DFT results

formula & system & theory & remark & ¹⁷O C_Q [MHz] \\
\hline
a-InGaZnO4 (cooling rate 3 K/ps) & O atom (bonded to 1 In, 1 Ga and 2 Zn; 3.65 Å from the defect) at interstitial H (charge +1; as a hydroxyl; nearest metals Ga at 2.5 Å, Ga at 2.6 Å, In at 2.6 Å, In at 2.7 Å and In at 2.7 Å) & LAK on r2SCAN geometries & such values missed their lab check; a learned potential made the glass & -2.39 \\